First-principles data

SrI2 in No. 62, (100) surface plane, 6.3 Å thick layer
functional: PBE
surface energy γ: 0.06 J/m^2